hydroxylated α-cristobalite SiO2(101) (single silanols, 4.9 OH/nm²), adsorbed product of the step O-AlMe(OiPr)* + NH3 → O-Al(NH2)(OiPr)* + CH4 (earlier: AlMe2(OiPr) monomer binds at O-H and loses Me as CH4), 0.61 nm⁻² coverage
functional: r²SCAN on r²SCAN+rVV10 geometries
remark: the product may have lower forms
change in vacuum level on adsorption (after minus before): -0.41 eV

OH-terminated amorphous HfO2 (6.7 OH nm⁻²), intact adsorbed BCl3, 0.84 nm⁻² coverage
functional: r²SCAN on r²SCAN+rVV10 geometries
remark: one small patch, and a learned potential made the glass; a bond of the surface opens
change in vacuum level on adsorption (after minus before): 0.67 eV

H–Si(100)(2×1) with one Si–H bond per dimer atom, adsorbed product of the step Si-H* + Mo(NtBu)2(NMe2)2 → Si-Mo(NtBu)2(NMe2)* + HNMe2, 0.85 nm⁻² coverage
functional: r²SCAN on r²SCAN+rVV10 geometries
remark: the product may have lower forms
change in vacuum level on adsorption (after minus before): -0.89 eV

hydroxylated α-Al2O3(0001) slab carrying 15.3 bridging OH groups per square nanometer of surface, adsorbed product of the step O-H* + O-AlEt2* → (O)2AlEt* + C2H6 (earlier: AlEt3 monomer binds at O-H and loses Et as C2H6), 0.73 nm⁻² coverage
functional: r²SCAN on r²SCAN+rVV10 geometries
remark: the product may have lower forms
change in vacuum level on adsorption (after minus before): 0.37 eV